Calculated properties

- Ni6MnCr (P4/mmm, No. 123): DFT (r2SCAN) magnetic moment at the Cr site 2.30 μ_B, magnetic moment at the Mn site 3.57 μ_B
- MoPt2 (I4/mmm): DFT (r2SCAN) Bader partial charge averaged over Mo sites 0.97 e, Bader partial charge averaged over Pt sites -0.48 e